Computed values

## rutile SnO2 in P42/mnm, Zn on Sn's site next to Zn on Sn's site, charge -3, spin 1/2, about Cs symmetry
DFT-HSE06 results
total spin population on the O atoms: 1.01 electrons
total spin population on the Sn atoms: -0.01 electrons
total spin population on the Zn atoms: 0.00 electrons